Formula & Symmetry & Case & Theory & Remark & Result \\
\hline
bare C54-TiSi2(001) & - & surface Ti atom (bonded to 8 Si, and to F of the adsorbate; 0.2 Å above the adsorbate-free surface's top heavy atom) beside reacted CF (split into C (on Si and Ti) and F (on Ti)), coverage 0.64 per nm² & r2SCAN on r2SCAN+rVV10 geometries & the thin slab distorts; the surface is metastable, as it has a lower form; other products may be lower & ground-state Bader charge of Ti 1.51 e; Q_Bader of Ti (final state, incl. core-hole charge) 1.09 e \\
polar o-phase (Pca21) Hf0.5Zr0.5O2 (100) film with 6 layers of metal ions and vacuum on both sides & - & polar axis c, Hf and Zr in alternate planes, 1×2 cell, bare, doped with 1 N for O and 1 F for O per 51 Å² cell, dopants in the middle layers & r2SCAN+rVV10 & not checked against measurements; the doped film is only metastable & shortest F–N distance 3.60 angstrom; average bond vector change in regions remote from the dopants 0.03 angstrom \\
amorphous ternary oxide containing indium and gallium in a mole ratio of 1 to 2 & - & O atom (bonded to 3 Ga; 3.69 Å from the defect) at an O vacancy with one H 3.4 Å away (charge +1; as H on metal; the missing O was bonded to 1 In and 3 Ga; the metals nearest to the vacant site are Ga at 1.8 Å, Ga at 2.0 Å, Ga at 2.2 Å, In at 2.7 Å and Ga at 3.3 Å) & DFT-r2SCAN & such values missed their lab check; a learned potential made the glass & ¹⁷O QCC (C_Q) 5.27 MHz; η_Q 0.43 \\
baddeleyite-type HfO$_{2}$ & - & Tc at the Hf position, charge -2, spin 1/2, about C1 symmetry, nucleus: Tc with 6 O at 2.07 to 2.33 Å, part of the defect and with the most spin & DD-PBE0 on HSE06 geometries & transition-metal guests' couplings missed their lab check; the orbital term is left out, and may be large & a_iso for technetium-99 -370 MHz; technetium-99 anisotropic hyperfine coupling b (A∥ = a + 2b) 98.1 MHz \\
F transfer to the surface (AlF3* → AlF2* + F*) on the Al-terminated Al3Ta(110) slab with a preadsorbed C layer of 8.6 atoms nm⁻² & - & simulation cell of 1.4 nm² in the surface plane & harmonic transition-state theory on rev-vdW-DF2 & this method missed its lab check on clean surfaces' barriers; the surface itself rearranges; the layer rearranges into a lower form than its reference; the layer has a lower arrangement that the search missed; counts from the reactant's rearranged layer; the top may be too high, as its layer is in a higher form than the reactant's; may include a further rebuilding of the surface & log10 k_f(200 °C) in s⁻¹ 8.2; log10 k_f(300 °C) in s⁻¹ 9.1; log10 k_f(400 °C) in s⁻¹ 9.8 \\
gas-phase pre-insertion complex of TaI5 and GeH2 leading to Ta(GeH2I)I4 & - & calculated as a singlet & PBE0-D3(BJ)//ωB97X-D3(BJ) & not checked against measurements & ΔH_298 with respect to the isolated reactants -144.0 kJ mol⁻¹ \\
ZrC & Fm-3m & tantalum impurity atoms dissolved, chemical potentials bounded by the elemental phases or spontaneous vacancy formation, competing compounds not considered & optB86b-vdW on r2SCAN geometries & the same calculation in r2SCAN missed its lab check; this route is in doubt & activation energy for Zr-vacancy-mediated diffusion at equilibrium under Zr-rich conditions, referenced to the most stable site 12.95 eV; activation energy for Zr-vacancy-mediated diffusion at equilibrium under C-rich conditions, referenced to the most stable site 11.76 eV \\
dried amorphous SiO2, with strained, exposed Si and 1.4 free OH per nm² & - & band of the bend of OH bonded to Si (one mode per cell) at the reacting site before the step O-H* + HfCl4 → O-HfCl3* + HCl, 1.5 nm² cell & r2SCAN+rVV10 & not checked against measurements; one small patch, and a learned potential made the glass & infrared intensity per cell for polarization perpendicular to the surface 54 km/mol \\